* CaLi₂Pb₂Y (P-3m1): vdW-DF2 electronic density of states near the Fermi level (within about 0.2 eV) 0.457 states/eV per atom